| compound | symmetry | method | Fermi-level DOS projected onto La 5d orbitals (per eV per La atom) | Fermi-level DOS projected onto La 4f orbitals (per eV per La atom) | Fermi-level DOS projected onto Y 4d orbitals (per eV per Y atom) | Fermi-level DOS projected onto Au 5d orbitals (per eV per Au atom) |
|---|---|---|---|---|---|---|
| orthorhombic Au3 La1 Y1 | Cmcm, #63 | r2SCAN | 1.25 | 0.15 | 1.15 | 0.061 |